Au<sub>3</sub>Ag<sub>3</sub>Li (Cmmm), (0 1 0)-oriented surface | the study of adsorption in HSE06 (starting from r2SCAN's structures) | adsorption energy E<sub>ads</sub> of HCOO calculated with the HSE06 hybrid functional -0.71 eV